DFT results

- (001)Si/SiO2 structure (model no. 2), Si atom (bonded to 1 F at 1.60 Å, 1 O at 1.64 Å and 2 Si at 2.35 to 2.37 Å; bonded to the added F; 2.7 Å into the Si from the interface) at a regular Si-Si bond with added 2 F (charge 0; 1.1 Å into the Si from the interface) in a stack: hybrid DFT (HSE06) (remark: one small model of the interface) q_Si (IAO, ground state) 1.10 e